Calculated properties

- Ga<sub>2</sub>ScLu<sub>3</sub>Sr<sub>9</sub>O<sub>18</sub> (11-21) surface in P-3: DFT (r2SCAN) (remark: may be polar) surface energy 1.3 J/m²
- Sn<sub>5</sub>Pt<sub>2</sub>Ir<sub>3</sub>Ti<sub>5</sub>Li<sub>3</sub> (101) surface in I-4m2: r2SCAN+rVV10 (remark: may be polar) surface energy 2.0 J/m²
- CaH<sub>2</sub>S<sub>2</sub>O<sub>8</sub> (001) surface in P-1: r2SCAN+rVV10 surface energy 0.2 J/m²
- ZnCu<sub>2</sub>La<sub>2</sub>SrTe<sub>3</sub>Se<sub>3</sub> (10-1) surface in Cm: r2SCAN+rVV10 surface energy 0.5 J/m²
- alpha-silver metavanadate (110) surface: DFT (r2SCAN) surface energy 0.4 J/m²
- cubic magnesium silicide (331) surface: DFT (r2SCAN) surface energy 0.8 J/m²
- niobium nitride Nb<sub>2</sub>N<sub>3</sub> in Fddd, (100) surface plane: DFT (r2SCAN) surface energy 1.0 J/m²
- copper(I) perrhenate (CuReO<sub>4</sub>) in Cmcm, (110) surface plane: r2SCAN+U+rVV10 surface energy 0.4 J/m²
- Rb8WMo8Sb6TeO48 in C2, (100) surface: DFT (r2SCAN) (remark: perhaps lowered by a distortion) surface energy 0.8 J/m²
- Ti4Fe3Co in R-3m, (01-18) surface: DFT (r2SCAN) surface energy 2.4 J/m²
- scandium aluminum oxide ScAl<sub>7</sub>O<sub>12</sub> in R3c, (10-11) surface plane: DFT (r2SCAN) surface energy 1.7 J/m²
- LaPrNi<sub>8</sub>Ru<sub>2</sub> intermetallic in Pmmm, (100) surface plane: DFT (r2SCAN) surface energy 1.9 J/m²
- Sc<sub>4</sub>Os<sub>3</sub>In intermetallic in Cmmm, (120) surface plane: DFT (r2SCAN) surface energy 1.9 J/m²
- Li<sub>2</sub>KSbTe<sub>4</sub> (111) surface in I-42m: r2SCAN+rVV10 surface energy 0.3 J/m²
- Lu2RuAl3 in P63/mmc, (11-20) surface: DFT (r2SCAN) surface energy 1.6 J/m²
- chalcopyrite SnMgSb<sub>2</sub> (110) surface: r2SCAN+rVV10 surface energy 0.6 J/m²
- cadmium zinc oxide CdZn<sub>3</sub>O<sub>4</sub> in P2<sub>1</sub>, (100) surface plane: DFT (r2SCAN) surface energy 1.1 J/m²
- pentavanadium octasulfide (V<sub>5</sub>S<sub>8</sub>) in C2/m, (201) surface plane: DFT (r2SCAN) surface energy 0.5 J/m²
- BaBiO2Cl in Cmcm, (130) surface: DFT (r2SCAN) surface energy 0.4 J/m²
- magnesium zinc gallium telluride Mg<sub>3</sub>Zn<sub>8</sub>GaTe<sub>12</sub> in P1, (1-10) surface plane: DFT (r2SCAN) surface energy 0.3 J/m²
- C<sub>3</sub>F<sub>4</sub> (111) surface in Pbcn: r2SCAN+rVV10 surface energy 0.2 J/m²
- beryllium titanium nitride Be<sub>2</sub>TiN<sub>2</sub> in P6<sub>3</sub>/mmc, (0001) surface plane: DFT (r2SCAN) surface energy 1.0 J/m²
- MnSi2 in Cmce, (310) surface: DFT (r2SCAN) surface energy 1.8 J/m²
- AlMo3Si2ON8H3 in P3m1, (11-20) surface: r2SCAN+D4 surface energy 3.0 J/m²
- barium niobium oxide Ba<sub>2</sub>Nb<sub>7</sub>O<sub>10</sub> in I4/mmm, (001) surface plane: DFT (r2SCAN) surface energy 0.6 J/m²
- ThRu<sub>2</sub>Be<sub>2</sub> intermetallic in Fddd, (010) surface plane: DFT (r2SCAN) surface energy 1.7 J/m²
- Nb<sub>2</sub>Co<sub>3</sub>Al intermetallic in P6<sub>3</sub>/mmc, (11-22) surface plane: DFT (r2SCAN) surface energy 2.5 J/m²
- TlCd<sub>2</sub>O<sub>5</sub>B (111) surface in P2/m: DFT (r2SCAN) surface energy 0.7 J/m²
- β-gold monoselenide (100) surface in C2/m: r2SCAN+rVV10 surface energy 0.2 J/m²
- Li<sub>23</sub>N<sub>8</sub>H (11-20) surface in P3m1: DFT (r2SCAN) surface energy 0.9 J/m²
- molybdenum aluminum silicide MoAlSi in P3<sub>2</sub>12, (10-10) surface plane: DFT (r2SCAN) surface energy 2.2 J/m²
- Hf<sub>2</sub>BN (010) surface in Cmcm: DFT (r2SCAN) surface energy 1.7 J/m²